First-principles data

Ti6Zn2CN in No. 225 by r²SCAN => interband ε_2 at 3 eV 13, interband ε_2 at 5 eV 7.4
Ca2AgSn2 in C2/m by r²SCAN => interband ε_2 at 0.5 eV 9.8, interband ε_2 at 0.75 eV 9.0, interband ε_2 at 1 eV 12, interband ε_2 at 1.25 eV 11, interband ε_2 at 1.5 eV 14, interband ε_2 at 2 eV 23
Sr2Pt4InAs3 in No. 115 by r²SCAN => interband ε_2 at 0.5 eV 55, interband ε_2 at 0.75 eV 44, interband ε_2 at 1 eV 25, interband ε_2 at 1.25 eV 19, interband ε_2 at 1.5 eV 16, interband ε_2 at 2 eV 13
Mg2Ga2Al in No. 127 by r²SCAN => interband ε_2 at 3 eV 10, interband ε_2 at 5 eV 3.1
IrZnGe in No. 129 by r²SCAN => interband ε_2 at 3 eV 15, interband ε_2 at 5 eV 12
LaCu7Zn5 in No. 44 by r²SCAN => interband ε_2 at 0.5 eV 114, interband ε_2 at 0.75 eV 87, interband ε_2 at 1 eV 54, interband ε_2 at 1.25 eV 32, interband ε_2 at 1.5 eV 22, interband ε_2 at 2 eV 13
La2PdPt3P4 in P-4m2 by r²SCAN => interband ε_2 at 3 eV 12, interband ε_2 at 5 eV 8.8
Pd6AgZn5 in No. 71 by r²SCAN => interband ε_2 at 0.5 eV 32, interband ε_2 at 0.75 eV 16, interband ε_2 at 1 eV 16, interband ε_2 at 1.25 eV 14, interband ε_2 at 1.5 eV 13, interband ε_2 at 2 eV 12
Ag2GaAl in C2/c by r²SCAN => interband ε_2 at 3 eV 13, interband ε_2 at 5 eV 3.2
CeTcPH in No. 129 by r²SCAN => interband ε_2 at 3 eV 9.7, interband ε_2 at 5 eV 9.6
Sr2Ag6GaAl in No. 12 by r²SCAN => interband ε_2 at 0.5 eV 89, interband ε_2 at 0.75 eV 71, interband ε_2 at 1 eV 38, interband ε_2 at 1.25 eV 25, interband ε_2 at 1.5 eV 18, interband ε_2 at 2 eV 12
ScPtP in No. 11 by r²SCAN => interband ε_2 at 0.5 eV 29, interband ε_2 at 0.75 eV 15, interband ε_2 at 1 eV 15, interband ε_2 at 1.25 eV 16, interband ε_2 at 1.5 eV 15, interband ε_2 at 2 eV 19